Computed values

- monoclinic Sr2Cd4AlInSi2 in C2: DFT (PBEsol) formation energy -0.27 eV per atom